Within PBEsol, Zn_Ga (site 2 of 3) in scandium gallium aluminum nitride ScGa3Al3N7 (R3m) (16.7% Zn) (remark: doubtful) is found to have a cell spin magnetic moment of 0.251 μ_B and a maximum local spin moment of 0.071 μ_B.

Br_Cl (1-fold site) in H4Pb2CuO4Cl2 (P4mm) (1 in 4) was studied in WC, where its cell spin magnetic moment equals 2 μ_B and its maximum local spin moment equals 0.579 μ_B.